CuCl2(001), top Cu atom (originally bonded to 4 Cl) carrying 1 Br (the surface has 1 Cl fewer), 1.67 nm² cell by r2SCAN+rVV10 (remark: a lower magnetic state may exist) => Bader atomic charge of Cu 0.97 e, outward relaxation of the Cu atom 0.05 Å, shortest bond distance from the Cu atom to the surface 2.27 Å, Nb(Cu–surface), remaining 3
CH3NH2 adsorbed on Mo(111) by detailed balance with unit sticking on rev-vdW-DF2 (remark: this method missed its lab check on binding energies) => log10 of the desorption rate constant in s⁻¹ at 200 °C 3.4, log10 of the desorption rate constant in s⁻¹ at 300 °C 5.5, log10 of the desorption rate constant in s⁻¹ at 400 °C 7.0
tetragonal (P42/nmc) ZrO2 with Y on 6.25% of the cation sites, Gd on 6.25% of the cation sites and compensating vacancies on 3.12% of the O sites, stress-free, one quasi-random Zr28Y2Gd2O62 cell by r2SCAN+rVV10 => average AIM (Bader) charge of Y 2.26 e, average AIM (Bader) charge of Zr 2.69 e, average AIM (Bader) charge of Gd 2.23 e, average AIM (Bader) charge of O -1.36 e
amorphous In-Ga-Zn-O (In:Ga:Zn = 2:1:2), O atom (bonded to 2 In and 1 Ga at 1.81 to 2.10 Å), defect-free, melt-quenched sample 4 by r2SCAN with semicore states (remark: such values missed their lab check; a learned potential made the glass) => oxygen-17 quadrupolar coupling C_Q 5.29 MHz